DFT results

At the r2SCAN+rVV10 level, Sn(NMe2)4 adsorbed on GaN(0001), with NH2 on three in four of the top Ga atoms and NH3 on the rest (undissociated, 0.95 molecules/nm²) (remark: the slab has an unscreened polarization field) shows a d_min(H_ads···H_surf), nonbonded of 2.26 Å, a largest change in d(Sn–N) from the free to the adsorbed molecule of 0.027 Å and a largest change in d(C–N) from the free to the adsorbed molecule of 0.011 Å.